Computed values

amorphous InGaZnO₄ generated with a cooling rate of 3 K/ps, O atom (bonded to 1 In, 1 Ga and 2 Zn at 1.82 to 2.24 Å), defect-free, quenched sample 3 / LAK on r2SCAN geometries (remark: such values missed their lab check; a learned potential made the glass) / ¹⁷O quadrupolar coupling constant C_Q: 2.07 MHz